DFT results

wurtzite mercury telluride, pressurized to 0.5 GPa; WC; enthalpy with the P3221 phase taken as zero: 21.87 meV atom⁻¹
Se in P3121, at 1 GPa; PBE+D3(BJ); enthalpy with the P3221 phase taken as zero: -0.02 meV atom⁻¹